Simulation summary

[r2SCAN on HSE06 geometries] wurtzite ZnO (space group P63mc), Pd on Zn's site, charge +2, spin 1, about C3v symmetry, nucleus: Zn with 4 O at 1.94 to 2.01 Å, 3.37 Å from the atom with the most spin, mean of 6 alike: ⁶⁷Zn quadrupolar coupling constant C_Q = 16.6 MHz, local spin population from Voronoi analysis = 0.014 electrons